compound; symmetry; theory; remark; result
Rb2GeS3; C2/m; r2SCAN+rVV10; -; magnetic moment 0.0 μB per atom
Os2TiSi (110) surface; Fm-3m; DFT (r2SCAN); -; surface energy 2.8 J/m²
HfCoGa5; P4/nmm; DFT (r2SCAN); -; formation energy -0.1 eV per atom
Rb2SiF6; Fm-3m; hybrid DFT (HSE06); -; calculated band gap 9.6 eV
cadmium-doped GaSe with a dopant concentration of 10^18.5 cm⁻³, grown at 900 °C and anion share 0.7; -; r2SCAN; -; "log10 of the holes per cm³ 17.86; acceptor level 0.124 eV; log10 of the solubility per cm³ 18.47; supersaturation 0.0125 eV"
4-fold vacancy next to a single Sc atom in polar HfO2 (Δμ(O) = −3 eV); -; r2SCAN (Freysoldt); -; "relaxation energy of the first electron 1.11 eV; optical depth of the first electron 3.14 eV; correlation energy U 0.345 eV; binding energy 0.613 eV"
Tl2WSe4; C222; vdW-DF-cx; -; "density 7.38 g/cm³; energy above competing phases 147 meV/atom"
PtB; P63/mmc; DFT-PBE; -; formation energy 0.1 eV per atom
TlInSe2; I4/mcm; HSE06+D3; -; formation energy -0.6 eV per atom
niobium-doped WSe2 with a dopant concentration of 10^20.6 cm⁻³, grown at 1100 °C and anion share 0.66; -; HSE06 defect energies in mass action; in holes, at the solubility limit; log10 of the doping limit per cm³ 21.03
lutetium disilicate (Lu2Si2O7); C2/m; DFT (r2SCAN); -; formation energy -3.5 eV per atom
DyCuS2; Pnma; hybrid DFT (HSE06); 4f levels left out; calculated least direct gap 2.66 eV